crystal & symmetry & theory & remark & result \\
\hline
AsP5 & No. 8 & r2SCAN+rVV10 with HSE06 band edges & - & p-type pinning energy E_pin(p) − E_VBM -1.12 eV; n-type doping limit (E_CBM − E_F) -0.56 eV \\
K2AgSb3O9 & Pn-3 & r2SCAN with HSE06 band edges & only lower bounds & p-type pinning energy E_pin(p) − E_VBM 0.48 eV; n-type doping limit (E_CBM − E_F) 0.87 eV \\
FeSi4As4 & P1 & r2SCAN with HSE06 band edges & - & p-type pinning energy E_pin(p) − E_VBM 0.68 eV; n-type doping limit (E_CBM − E_F) -0.16 eV \\
Ba2Nb2O7 & No. 36 & r2SCAN with HSE06 band edges & - & p-type pinning energy E_pin(p) − E_VBM 1.76 eV \\
ordered ZnTe0.75Se0.25 & No. 215 & r2SCAN+rVV10 with HSE06 band edges & - & p-type pinning energy E_pin(p) − E_VBM -0.56 eV; n-type doping limit (E_CBM − E_F) 0.19 eV \\
Cu3Ga3Te4Se2 & No. 5 & r2SCAN+rVV10 with HSE06 band edges & - & p-type pinning energy E_pin(p) − E_VBM -0.30 eV; n-type doping limit (E_CBM − E_F) 0.67 eV \\
orthorhombic CaZrO3 & No. 62 & r2SCAN with HSE06 band edges & - & p-type pinning energy E_pin(p) − E_VBM 1.75 eV; n-type doping limit (E_CBM − E_F) 0.23 eV \\
Cu2CdGeSe2S2 & No. 5 & r2SCAN with HSE06 band edges & - & p-type pinning energy E_pin(p) − E_VBM 0.07 eV; n-type doping limit (E_CBM − E_F) 0.40 eV \\